First-principles data

## low-density a-InGaZnO₄ model with ρ = 5.53 g·cm⁻³, Ga atom (bonded to 4 O; 3.74 Å from the defect) at an O vacancy holding one H (charge +1; as H on metal; the missing O was bonded to 1 Ga and 2 Zn; nearest metals Ga at 1.7 Å, Zn at 2.0 Å, Ga at 3.0 Å, Zn at 3.1 Å and Ga at 3.7 Å)
r2SCAN results
remark: not checked against measurements; a learned potential made the glass; without the cell's charged background, about 0.2 eV higher per unit of positive charge; with the core hole its sign may differ
initial-state Ga 1s binding-energy shift (relative to its element's mean in the defect-free film): -0.26 eV
initial-state Ga 1s binding-energy shift (relative to the same atom without the defect): 0.26 eV